r2SCAN+rVV10 gives BaSrSTe (R3m) a hole mass (harmonic mean over directions) of 0.501 m_e. TASK gives SrO (Pm-3m) (at 15 GPa) a hole mass (harmonic mean over directions) of 0.890 m_e. r2SCAN gives YIn2AlN4 (C2/m) a hole mass (harmonic mean over directions) of 0.476 m_e. r2SCAN gives Zn3GeO4 (P1) a hole mass (harmonic mean over directions) of 1.490 m_e and a median energy of the optical transitions of 6.787 eV. PBEsol gives Ir2Sn2SeS (Pc) (-2.4% biaxial strain in the (010) plane) a hole mass (harmonic mean over directions) of 0.344 m_e, an energy relative to the unstrained cell of 20.16 meV/atom and a mean in-plane stress, positive in tension of -7.200 GPa. rVV10 predicts that C14H14Cl2N2OZn (P-1) (remark: doubtful: the cell isn't fully relaxed) has a hole mass (harmonic mean over directions) of 2.003 m_e. OFR2 gives Zr4Rh4SbAs3 (P-43m) (-2.25% uniaxial strain along [001]) a hole mass (harmonic mean over directions) of 0.365 m_e. rVV10 predicts that C6H2F4O2 (P2_1/c) (+2% biaxial strain in the (010) plane) (remark: doubtful) has a hole mass (harmonic mean over directions) of 7.552 m_e.